## zinc-blende AsGa, Te-vacancy pair (Te(As)–V(Ga)), charge -1, spin 1/2, about Cs symmetry, nucleus: As with 3 Ga at 2.42 to 2.45 Å, 3.68 Å from the atom with the most spin, mean of 2 alike
DD-PBE0 on HSE06 geometries results
remark: sensitive to the k-mesh
quadrupole coupling eQVzz/h of ⁷⁵As: -52.6 MHz
net spin on the atom (in its Voronoi cell): 0.051 electrons

## cubic MgO (Fm-3m, #225), Na-vacancy pair (Na(Mg)–V(O)), charge 0, spin 1/2, about C4v symmetry, nucleus: Mg with 5 O at 2.02 to 2.10 Å, 3.13 Å from the atom with the most spin, mean of 4 alike
r2SCAN on HSE06 geometries results
remark: the isotropic part lacks core polarization
isotropic ²⁵Mg hyperfine coupling a: -11.7 MHz
axial ²⁵Mg hyperfine coupling b (A∥ = a + 2b): -1.48 MHz

## isolated Cu adatom on Pd(111) at an A step (square microfacet)
transition-state theory on RPBE with PBEsol's prefactor results
remark: the same calculation in r2SCAN+rVV10 missed its lab check on barriers; the slab's magnetism may be an artefact; the prefactor is assumed, and may be tenfold off
rate per path of descending the step by exchange (25 °C): 190000 s⁻¹
rate per path of descending the step by exchange (100 °C): 4.9e+06 s⁻¹
rate per path of descending the step by exchange (250 °C): 2.1e+08 s⁻¹
rate per path of descending the step by exchange (400 °C): 1.6e+09 s⁻¹

## an As vacancy near the interface of Al2O3 on In-terminated InAs(001), 2.0 Å into the InAs from interface 1, the upper cation-terminated (001) face of InAs against Al2O3, at a site bonded to 4 In
TASK results
remark: one site in one model; includes a wider rearrangement of the stack; the defect moves or rebonds away from this site; a charge may be bound only by the small cell; the same calculation in HSE06 missed its lab check
effective correlation energy U (charge -1): 1.07 eV

## the reaction Cu(Me-amd)* → Cu(CH3NC(CH3)NCH2)* + H* on Al-terminated θ-CuAl2(001) precovered with 6.2 C2H5 per nm², 1.46 nm² cell, Me-amd: N,N'-dimethylacetamidinate
rev-vdW-DF2 results
remark: the layer has a lower arrangement that the search missed; the surface itself rearranges; the layer rearranges into a higher form than its reference, and a lower one may exist
C-H distance in the transition state (breaking bond): 1.55 Å
magnitude of the transition state's imaginary frequency (rigid slab): 1078 cm-1
net Bader charge on the adsorbate in the transition state: -1.61 e
zero-point correction to the forward barrier: -0.21 eV

## beta-Ga2O3 (C2/m), Ca on Ga's site next to Zn on Ga's site, in its lowest form at each charge
HSE06 results
remark: the supercell may bias an open shell's anisotropy; not checked against measurements
change in formation energy at a hydrostatic volume change of -1.5% (charge -1, Fermi level at the valence band top): 270 meV
change in formation energy at a hydrostatic volume change of +1.5% (charge -1, Fermi level at the valence band top): -271 meV
change in formation energy at -2% biaxial strain in the (001) plane (charge -1, Fermi level at the valence band top): 558 meV
change in formation energy at +2% biaxial strain in the (001) plane (charge -1, Fermi level at the valence band top): -768 meV
change in formation energy at -1% strain under uniaxial stress along [100] (charge -1, Fermi level at the valence band top): 74 meV
change in formation energy at +1% strain under uniaxial stress along [100] (charge -1, Fermi level at the valence band top): -82 meV

## monoclinic HfO2 (P2_1/c, #14), N-Li pair (N(O)–Li(i)), charge +1, spin 1/2, on the O site with 3 Hf at a mean 2.08 Å, about C1 symmetry, nucleus: Hf with 6 O at 2.03 to 2.25 Å and 1 N at 2.22 Å, 2.22 Å from the atom with the most spin
r2SCAN on HSE06 geometries results
remark: this charge is never the stable one
net spin on the atom (in its Voronoi cell): -0.004 electrons

## SiO2 (amorphous, OH surface density 4.1/nm²), etch step (*O)3SiF + HBr(g) → (*O)2SiBrF + *OH (HBr breaking the Si-O back bond), Si site with initial bond lengths Si-F 1.58 Å and Si-O 1.60, 1.61, 1.63 Å, breaking the 1.63 Å bond, 1.45 nm² cell
r2SCAN+rVV10 results
remark: one patch of a glass that a learned potential made; one site of one small amorphous model; the reference surface relaxed to a lower form; the surface is metastable, as it has a lower form
highest occupied level of the slab (before the step, relative to vacuum): -8.31 eV
lowest unoccupied level of the slab (before the step, relative to vacuum): -2.08 eV
change in the cell's outward dipole (at the transition state, from the surface before the step): -0.20 e Å